formula	case	functional	remark	result
amorphous In-Ga-Zn-O (In:Ga:Zn = 2:1:2)	O atom (bonded to 1 In, 1 Ga and 1 Zn at 1.84 to 2.19 Å), defect-free quenched configuration #1	r2SCAN with semicore states	such values missed their lab check; a learned potential made the glass	¹⁷O quadrupolar coupling constant C_Q -4.03 MHz
a-InGaZnO4 obtained at a quenching rate of 270 K ps⁻¹	O atom (neighbours Ga at 1.86 Å (which has 4 O), Ga at 1.93 Å (3 O), Zn at 2.06 Å (5 O), In at 2.51 Å (5 O); 2.58 Å from the defect) at an O vacancy holding one H (charge +1; as H on metal; the missing O was bonded to 2 In, 1 Ga and 1 Zn; nearest metals Ga at 1.8 Å, Zn at 2.2 Å, In at 2.6 Å, In at 2.8 Å and Ga at 3.3 Å)	HSE06 on r2SCAN geometries	such values missed their lab check; a learned potential made the glass	¹⁷O quadrupolar coupling constant C_Q 2.99 MHz; asymmetry parameter η of the electric field gradient tensor 0.54
amorphous In-Ga-Zn oxide (In:Ga:Zn = 1:1:2)	O atom (bonded to 1 In, 1 Ga and 2 Zn; 3.80 Å from the defect) at interstitial H (charge +1; as a hydroxyl; nearest metals Zn at 2.3 Å, Ga at 2.4 Å, Ga at 2.7 Å, Zn at 2.9 Å and Zn at 3.1 Å)	r2SCAN	such values missed their lab check; a learned potential made the glass; includes a lasting rearrangement of the glass	¹⁷O quadrupolar coupling constant C_Q -2.31 MHz; asymmetry parameter η of the electric field gradient tensor 0.64
amorphous In-Ga-Zn-O (In:Ga:Zn = 2:1:1)	O atom (bonded to 3 In and 1 Zn; 3.08 Å from the defect) at an O vacancy (charge 0; the missing O was bonded to 3 In and 1 Zn; nearest metals Zn at 1.7 Å, In at 1.8 Å, In at 2.2 Å, In at 2.6 Å and Zn at 3.5 Å)	r2SCAN	such values missed their lab check; a learned potential made the glass	¹⁷O quadrupolar coupling constant C_Q 1.64 MHz; asymmetry parameter η of the electric field gradient tensor 0.52
amorphous In-Ga-Zn-O (In:Ga:Zn = 5:1:6)	O atom (neighbours Zn at 2.07 Å (which has 5 O), In at 2.12 Å (5 O), Zn at 2.13 Å (4 O), In at 2.19 Å (5 O); 2.44 Å from the defect) at an O vacancy holding one H (charge +1; as H on metal; the missing O was bonded to 1 In and 3 Zn; nearest metals Zn at 1.8 Å, In at 2.1 Å, Zn at 2.4 Å, Zn at 2.4 Å and In at 3.6 Å)	LAK on r2SCAN geometries	such values missed their lab check; a learned potential made the glass	¹⁷O quadrupolar coupling constant C_Q -2.85 MHz; asymmetry parameter η of the electric field gradient tensor 0.41
amorphous In-Ga-Zn-O (In:Ga:Zn = 4:2:3)	O atom (bonded to 1 In and 2 Zn at 1.89 to 2.13 Å), defect-free quenched configuration #3	HSE06 on r2SCAN geometries	such values missed their lab check; a learned potential made the glass	¹⁷O quadrupolar coupling constant C_Q 5.66 MHz
In2O3 in the amorphous state	O atom (of a hydroxyl; neighbours In at 2.14 Å (which has 5 O), In at 2.25 Å (6 O); H at 0.989 Å; 0.99 Å from the defect) at interstitial H (charge +1; as a hydroxyl; nearest metals In at 2.7 Å, In at 2.7 Å, In at 2.8 Å, In at 3.1 Å and In at 3.3 Å)	HSE06 on r2SCAN geometries	such values missed their lab check; a learned potential made the glass; includes a lasting rearrangement of the glass	¹⁷O quadrupolar coupling constant C_Q -5.13 MHz; asymmetry parameter η of the electric field gradient tensor 0.70